Calculated properties

Task: estimate the ωB97M-V//ωB97X-D3(BJ) result for the gas-phase dissociation MoCl4(OiPr)⁺ → MoCl4 + OiPr⁺ (rearranged) (remark: not checked against measurements; far from the other functionals; the ion is at best metastable).
Answer: dissociation energy at 0 K -0.84 eV

Q: What does ωB97M-V//ωB97X-D3(BJ) give for loss of SiH3 from gas-phase In(SiH3)3⁺ to form In(SiH3)2⁺ (remark: not checked against measurements)?
A: The dissociation energy at 0 K is 0.66 eV.

Task: estimate the ωB97M-V//ωB97X-D3(BJ) result for the gas-phase dissociation SiFClI⁺ → SiClI⁺ + F (remark: not checked against measurements).
Answer: dissociation energy at 0 K 5.92 eV

Q: What does ωB97M-V//ωB97X-D3(BJ) give for the unimolecular decomposition of isolated Ta(OH)⁺ to OH and Ta⁺ (remark: not checked against measurements; a ground state's spin is unsure; an atom's spin-orbit lowering may be too small)?
A: The dissociation energy at 0 K is 5.44 eV.

Task: estimate the ωB97M-V//ωB97X-D3(BJ) result for the gas-phase dissociation SiEt2Cl2⁻ → SiEtCl2⁻ + C2H5 (remark: not checked against measurements; the ion is at best metastable).
Answer: dissociation energy at 0 K 1.45 eV

Q: What does ωB97M-V//ωB97X-D3(BJ) give for the gas-phase dissociation GaMePh⁺ → GaPh + CH3⁺ (remark: not checked against measurements)?
A: The dissociation energy at 0 K is 5.30 eV.

Task: estimate the ωB97M-V//ωB97X-D3(BJ) result for the gas-phase dissociation Al(CH2tBu)Cl2⁺ → AlCl2 + CH2tBu⁺ (rearranged) (remark: not checked against measurements).
Answer: dissociation energy at 0 K 0.73 eV

Q: What does ωB97M-V//ωB97X-D3(BJ) give for the gas-phase reaction C2HCl3⁻ → CCl2CCl⁻ + H (parent molecule: trichloroethylene) (remark: not checked against measurements)?
A: The dissociation energy at 0 K is 2.52 eV.

Task: estimate the ωB97M-V//ωB97X-D3(BJ) result for the gas-phase dissociation AsOBr2⁻ → AsOBr⁻ + Br (remark: not checked against measurements).
Answer: dissociation energy at 0 K 3.13 eV

Task: estimate the ωB97M-V//ωB97X-D3(BJ) result for the gas-phase dissociation SiF4(thf)⁺ (in loosely held pieces) → SiF4⁺ + THF (thf: tetrahydrofuran) (remark: not checked against measurements).
Answer: dissociation energy at 0 K 6.06 eV

Q: What does ωB97M-V//ωB97X-D3(BJ) give for the dissociation of gaseous TiCl3(NSi2H6)⁺ into TiCl2(NSi2H6) and Cl⁺ (remark: not checked against measurements; the ion is at best metastable)?
A: The dissociation energy at 0 K is 7.27 eV.

Task: estimate the ωB97M-V//ωB97X-D3(BJ) result for the gas-phase dissociation Si(NMe2)⁺ → Si⁺ + NMe2 (remark: not checked against measurements).
Answer: dissociation energy at 0 K 5.60 eV

Q: What does ωB97M-V//ωB97X-D3(BJ) give for the gas-phase dissociation SnCl(NH2)3⁻ → Sn(NH2)3 + Cl⁻ (remark: not checked against measurements)?
A: The dissociation energy at 0 K is 1.17 eV.

Q: What does ωB97M-V//ωB97X-D3(BJ) give for the gas-phase dissociation Nb(OEt)5⁺ → Nb(OEt)4 + OEt⁺ (rearranged) (remark: not checked against measurements)?
A: The dissociation energy at 0 K is 2.08 eV.

Q: What does ωB97M-V//ωB97X-D3(BJ) give for the gas-phase dissociation FeCpH(CO)⁻ → FeCpH⁻ + CO (remark: not checked against measurements; far from the other functionals)?
A: The dissociation energy at 0 K is 0.86 eV.

Task: estimate the ωB97M-V//ωB97X-D3(BJ) result for the gas-phase dissociation NbF5(OH2)⁺ (rearranged) → NbF5⁺ + H2O (remark: not checked against measurements).
Answer: dissociation energy at 0 K 2.32 eV